Calculated properties

a-SiO2-La2O3-Al2O3 (molar ratio 59.2:25.4:15.5) by a learned potential → specific mass 4.058 g/cm^3, atomic number density 69.63 atoms/nm³, average cation coordination 5.209